1. wurtzite Al0.67Sc0.33N with Y on 4.17% of the cation sites, stress-free, one quasi-random Al30Sc16Y2N48 cell, uniform polarization reversal through the layered hexagonal structure: DFT-r2SCAN P_s along c (ΔP/2) 106.7 μC/cm2